- monoclinic ZnV2O6(10-1)/rhombohedral Al4C3(0001) interface: r2SCAN+rVV10 interfacial work of separation 1.08 J m-2, minimum atom–atom distance between film and substrate 1.88 Å, interface dipole barrier 1.24 eV
- V/InAlP2(110) stack: r²SCAN areal energy density of the interface 0.00232 J m-2
- rock-salt MgO(100)/hexagonal Al5C3N(0001) interface: r2SCAN+rVV10 interfacial work of separation 1.01 J m-2, minimum atom–atom distance between film and substrate 2.02 Å, interface dipole barrier -1.16 eV
- NiSi2/CdZnTe2(001) stack: r²SCAN areal energy density of the interface 0.950 J m-2
- RhTe2/ZrSe2 monolayer: r2SCAN+rVV10 with HSE06 band edges (remark: this method failed a lab check: a barrier's change between two contacts, against spectra) Schottky barrier to the conduction band 0.270 eV, Schottky barrier to the valence band 0.773 eV
- α-Al(110)/cubic RhSi(110) interface, lattice match 3: r2SCAN+rVV10 interfacial work of separation 2.36 J m-2, minimum atom–atom distance between film and substrate 2.37 Å, contact potential difference -0.893 eV
- bilayer AgBiP2Se6: r2SCAN+rVV10 (remark: this method failed a lab check: work of separation) work of adhesion 0.261 J m-2
- cubic ScF3(110)/hexagonal K3As(10-10) heterointerface: r2SCAN+rVV10 with HSE06 band edges VBO (ScF3 relative to K3As) -7.29 eV, CBO (ScF3 relative to K3As) 0.769 eV
- monoclinic ScAl3N4(010) [wurtzite (11-20)]/hexagonal Al5C3N(0001) heterointerface: r2SCAN+rVV10 with HSE06 band edges VBO (ScAl3N4 relative to Al5C3N) -1.11 eV, CBO (ScAl3N4 relative to Al5C3N) 1.62 eV
- Fm-3m Cu(111) on C2/m In2Si2O7(110): r2SCAN+rVV10 with HSE06 band edges (remark: this method failed a lab check: a barrier's change between two metals on one substrate) Schottky barrier to the conduction band 0.980 eV, Schottky barrier to the valence band 3.80 eV
- orthorhombic ScAlN2(100) [wurtzite (11-20)]/hexagonal MoSe2(0001) interface: r2SCAN+rVV10 interfacial work of separation 0.552 J m-2, minimum atom–atom distance between film and substrate 3.02 Å, interface dipole barrier -0.833 eV
- GaN channel with an amorphous SiO1.45N0.36 dielectric: r²SCAN (remark: a learned potential made the glass) mass density of the insulator 2.41 g/cm^3, ε∞ of the gate dielectric 2.47
- GaN channel with an amorphous Er0.5Zn0.5O0.91N0.23 dielectric: dielectric-dependent PBE0 (remark: a learned potential made the glass; 4f levels left out) theoretical Eg of the dielectric 3.28 eV
- cubic GaSb(110)/monoclinic CuNbO3(110) heterointerface: r2SCAN+rVV10 with HSE06 band edges VBO (GaSb relative to CuNbO3) 1.69 eV, CBO (GaSb relative to CuNbO3) 0.0672 eV
- anti-Ruddlesden-Popper Ca4P2O(001)/cubic CaO(100) heterointerface: r2SCAN+rVV10 with HSE06 band edges VBO (Ca4P2O relative to CaO) 2.59 eV, CBO (Ca4P2O relative to CaO) -0.685 eV
- tetragonal MoO2(100) contact on hexagonal AlN(11-20): r2SCAN+rVV10 with HSE06 band edges (remark: this method failed a lab check: a barrier's change between two metals on one substrate) Schottky barrier to the conduction band 3.41 eV, Schottky barrier to the valence band 2.23 eV